First-principles data

Crystal & Space group & Theory & Elastic shear modulus [GPa] & Elastic modulus [GPa] \\
\hline
monoclinic Ga$_3$AlN$_4$ & No. 6 & r²SCAN & 118 & 296 \\
orthorhombic La$_3$AlC$_3$ & No. 51 & r²SCAN & 33 & 85 \\